First-principles data

Q: What does DFT (r2SCAN) give for silicon substituted for copper at the (112)[1-10] symmetrical tilt grain boundary in theta-CuAl2 (one solute per 0.83 nm² of boundary area) (remark: not checked against measurements; the fracture surfaces are metastable)?
A: The Rice-Wang strengthening energy per solute atom (positive = strengthening, negative = embrittling), solute in its most stable site on either fracture surface is -0.80 eV, the W_sep(segregated) − W_sep(clean), solute at the lowest-energy site on either fracture surface is -0.15 J/m2 and the surface binding energy of the solute with respect to a substitutional site in bulk CuAl2, most stable site on either fracture surface, negative for binding is -0.60 eV.